Q: What does r2SCAN+rVV10 with dielectric-dependent hybrid r2SCAN band edges give for AlP(100) deposited on GaP(100), coincidence cell 2?
A: The Ev(AlP) - Ev(GaP) is -0.71 eV.
When the interface of AlP with GaP (zincblende) is measured, the valence band offset is 0.55 eV (GaP's edge is the higher).

Q: What does r2SCAN+rVV10 with HSE06 band edges give for CuGaSe₂(110) deposited on InGaSb₂(100) [zincblende (110)]?
A: The Ev(CuGaSe₂) - Ev(InGaSb₂) is -0.90 eV and the Ec(CuGaSe₂) - Ec(InGaSb₂) is 0.35 eV.

Q: What does r2SCAN+rVV10 with HSE06 band edges give for tetragonal ZrO₂(101) deposited on SiB₃(110)?
A: The Ev(ZrO₂) - Ev(SiB₃) is -3.32 eV and the Ec(ZrO₂) - Ec(SiB₃) is 0.18 eV.

Task: estimate the r2SCAN+rVV10 with HSE06 band edges result for MgAl₂O₄(110) deposited on InGaSb₂(100) [zincblende (110)].
Answer: Ev(MgAl₂O₄) - Ev(InGaSb₂) -3.63 eV and Ec(MgAl₂O₄) - Ec(InGaSb₂) 3.53 eV

Q: What does r2SCAN+rVV10 with HSE06 band edges give for hexagonal GaN(112̄0) deposited on CaP(101̄0)?
A: The Ev(GaN) - Ev(CaP) is -1.67 eV and the Ec(GaN) - Ec(CaP) is 0.50 eV.

Q: What does r2SCAN+rVV10 with HSE06 band edges give for KErTe₂(101̄4) deposited on OsSb₂(110) (remark: 4f levels left out)?
A: The Ev(KErTe₂) - Ev(OsSb₂) is 0.02 eV and the Ec(KErTe₂) - Ec(OsSb₂) is 0.78 eV.

Q: What does r2SCAN+rVV10 with HSE06 band edges give for LaOCl(001) deposited on PdS(001)?
A: The Ev(LaOCl) - Ev(PdS) is -2.43 eV and the Ec(LaOCl) - Ec(PdS) is 2.29 eV.

Task: estimate the r2SCAN+rVV10 with HSE06 band edges result for Cu₂ZnSnS₄(100) deposited on Ta₃N₅(110).
Answer: Ev(Cu₂ZnSnS₄) - Ev(Ta₃N₅) 1.28 eV and Ec(Cu₂ZnSnS₄) - Ec(Ta₃N₅) 0.37 eV

Task: estimate the r2SCAN+rVV10 with HSE06 band edges result for Ge(110) deposited on TiCoSb(110).
Answer: Ev(Ge) - Ev(TiCoSb) 0.39 eV and Ec(Ge) - Ec(TiCoSb) -0.34 eV

Task: estimate the r2SCAN+rVV10 with HSE06 band edges result for F-43m AlAs(100) on I41/amd In2S3(001).
Answer: Ev(AlAs) - Ev(In₂S₃) 0.49 eV and Ec(AlAs) - Ec(In₂S₃) 0.54 eV

Task: estimate the r2SCAN+rVV10 with HSE06 band edges result for Sr₂Ge(001) deposited on GdTaO₄(001) (remark: 4f levels left out).
Answer: Ev(Sr₂Ge) - Ev(GdTaO₄) 5.09 eV and Ec(Sr₂Ge) - Ec(GdTaO₄) 0.27 eV

Task: estimate the r2SCAN+rVV10 with HSE06 band edges result for P63/mmc MoTe2(0001) on Fd-3m ZnAl2S4(111).
Answer: Ev(MoTe₂) - Ev(ZnAl₂S₄) 0.17 eV and Ec(MoTe₂) - Ec(ZnAl₂S₄) -2.04 eV